At the LDA level, K [Im-3m] (at 2 GPa) shows a density of states within about 0.2 eV of the Fermi level of 0.693 states/eV per atom and a mean Fermi velocity of 7.999 10⁵ m/s.